Computed values

formula	space group	case	method	result	experiment
monoclinic ZnMgSi<sub>2</sub>P<sub>4</sub>	Pc	-	r2SCAN+rVV10	mean atomic volume 19.8 Å^3/atom	-
monoclinic ordered Zr<sub>0.75</sub>Ti<sub>0.25</sub>O<sub>2</sub>	P2<sub>1</sub>	-	r2SCAN+rVV10	mean atomic volume 11.2 Å^3/atom	-
monoclinic CuSbTe<sub>2</sub> (copper antimony ditelluride)	C2/m	-	r2SCAN+rVV10	lattice thermal conductivity along the a axis at 300 K from the Boltzmann transport equation with r2SCAN 1.33 W/mK; b-axis lattice thermal conductivity at 300 K from the Boltzmann transport equation with r2SCAN 1.74 W/mK; c-axis phonon thermal conductivity κ<sub>ph</sub> at T = 300 K (Boltzmann transport equation, r²SCAN meta-GGA) 0.56 W/mK; phonon mean free path at 50% cumulative lattice thermal conductivity at 300 K (BTE, r2SCAN) 14.5 nm; isotopically pure average lattice thermal conductivity at 300 K (r2SCAN, BTE) 1.21 W/mK; r2SCAN BTE 4ph share of heat-carrying phonon scattering at T = 300 K 9.4 %	CuSbTe2 (phase not stated): thermal conductivity = 1.34 W/(m K)
InSiTe3	P-31m	-	r2SCAN+rVV10	magnetization M 0.00 μB/atom	-
rhombohedral ordered Sn<sub>0.125</sub>Ge<sub>0.25</sub>Si<sub>0.625</sub>	R-3m	-	DFT (r2SCAN)	heat of formation 0.08 eV atom⁻¹	-
rhombohedral Al<sub>3</sub>NiTa<sub>2</sub>	R-3m	-	DFT (r2SCAN)	compression modulus 184 GPa	-
trigonal Mo<sub>2</sub>TiC<sub>2</sub>(10-12) surface	P-3m1	-	DFT (PBEsol)	surface formation energy 2.54 J m-2	-
Ta9WRe3Ru2	I4mm	-	hybrid DFT (HSE06)	calculated VBM–CBM gap 0.00 eV	-
Na4Ca(CN2)3	Im-3m	-	hybrid DFT (HSE06)	calculated VBM–CBM gap 4.61 eV	-
trigonal Au<sub>3</sub>NiO<sub>6</sub>	P3<sub>1</sub>21	temperature: 300, grain: 50	r2SCAN+U	4-phonon to total scattering rate ratio τ<sub>4ph</sub>⁻¹/τ<sub>tot</sub>⁻¹ for heat-carrying modes (phonon BTE, r2SCAN+U, 300 K) 3.7 %; mean free path at which the normalized cumulative κ<sub>ph</sub> reaches 0.5 at 300 K in r²SCAN+U BTE calculations 93.9 nm; fraction of bulk lattice thermal conductivity retained at a grain size of 50 nm (300 K, r2SCAN+U) 39 %	-
orthorhombic RhMgB	Pnma	-	phonons alone in r2SCAN, at 300 K	electron mean free path λ at 300 K (r2SCAN) 6.4 nm	-
tetragonal Be<sub>2</sub>W(101) surface	I4/mmm	-	DFT (r2SCAN)	workfunction 4.68 eV	-
SrThAs2	Fd-3m	-	r2SCAN+rVV10	heat of formation -1.61 eV atom⁻¹	-
trigonal Ti<sub>7</sub>La<sub>4</sub>Pb<sub>4</sub>O<sub>24</sub>	P3	-	r2SCANh	mean atomic volume 12.2 Å^3/atom	-
rhombohedral Os<sub>2</sub>Mo<sub>2</sub>N	R-3m	-	vdW-DF-cx	magnetization M 0.00 μB/atom	-
BeS2	Pa-3	-	TASK	calculated TASK band gap indirectness (E<sub>dir</sub> − E<sub>g</sub>) 0.00 eV	-
monoclinic Al<sub>3</sub>YO<sub>6</sub>	C2/m	-	DFT (r2SCAN)	elastic shear modulus 104 GPa; modulus of elasticity 257 GPa	-
cubic Ga<sub>2</sub>Co	Fm-3m	-	DFT (r2SCAN)	heat of formation -0.07 eV atom⁻¹	-
orthorhombic KAuO<sub>2</sub> (potassium aurate)	Pmmm	temperature: 300	DFT (r2SCAN)	κ<sub>L</sub> along the highest-κ direction at 300 K (r2SCAN, BTE) 29.37 W/mK; isotopically pure average lattice thermal conductivity at 300 K (r2SCAN, BTE) 11.47 W/mK; r2SCAN BTE 4ph share of heat-carrying phonon scattering at T = 300 K 16.1 %; phonon mean free path at 50% cumulative lattice thermal conductivity at 300 K (BTE, r2SCAN) 18.8 nm; lattice thermal conductivity along the a axis at 300 K from the Boltzmann transport equation with r2SCAN 2.13 W/mK; b-axis lattice thermal conductivity at 300 K from the Boltzmann transport equation with r2SCAN 2.76 W/mK	-
hexagonal NaC<sub>6</sub>	P6/mmm	-	r2SCAN+rVV10, Reuss's bound at 300 K	r2SCAN Reuss-averaged bulk modulus at 300 K 37.9 GPa	-
tetragonal Li<sub>2</sub>Na<sub>4</sub>GeSbS<sub>2</sub>	I4/mmm	wavelength: 633, thickness: 10	r2SCAN, from the optical spectrum	conduction-electron plasma energy 4.72 eV	-
Ti3Sn11O7	C2/m	-	Meep, on r2SCAN	wire-grid extinction ratio (ER) at λ = 365 nm 21.0 dB; TM transmittance of the wire-grid polarizer at 365 nm 73 %	-
tetragonal Na$_{4}$ScAs	I4/mmm	-	DFT (r2SCAN)	density ρ 1.81 g/cm^3; energy above the lowest-energy combination of other phases 38 meV/atom; cohesive energy of the solid 2.36 eV atom⁻¹; density of states at the Fermi energy 0.40 per eV per atom	-
cubic ZnAl<sub>2</sub>S<sub>4</sub> (zinc thioaluminate)	Fd-3m	-	hybrid DFT (HSE06)	magnetization M 0.00 μB/atom	-
monoclinic Al<sub>2</sub>GaP<sub>3</sub>(010) surface	Cc	-	DFT (r2SCAN)	surface formation energy 0.96 J m-2	-
Co5Pt2	C2/m	-	r2SCAN+DMFT at 600 K with a fixed double counting, paramagnetic, with an assumed rate for phonons	ρ(T = 600 K) calculated within DMFT 27 μΩ-cm	-
NaYSnS4	P2/c, #13	-	HSEsol, of the electrons alone, at long wavelengths	birefringence magnitude 0.493; refractive index 2.213	-
orthorhombic Nd<sub>3</sub>CaTe<sub>4</sub>	Cmmm	-	DFT (r2SCAN)	density ρ 6.36 g/cm^3; energy above the lowest-energy combination of other phases 15 meV/atom; density of states at the Fermi energy 0.51 per eV per atom	-
monoclinic GaIn<sub>2</sub>Cs<sub>3</sub>Sb<sub>12</sub>	C2	-	DFT (r2SCAN)	mean atomic volume 41.6 Å^3/atom	-
monoclinic CsGeCl<sub>3</sub> (cesium germanium chloride)	P2<sub>1</sub>/c	-	r2SCAN+rVV10	magnetization M 0.00 μB/atom	-
triclinic V<sub>5</sub>Ta<sub>3</sub>O<sub>15</sub>	P-1	-	r2SCAN+U	calculated smallest direct gap 0.59 eV	-
tetragonal NiCr<sub>2</sub>O<sub>7</sub> (nickel dichromate)	I4<sub>1</sub>/a	-	r2SCAN+U	calculated smallest direct gap 2.31 eV	-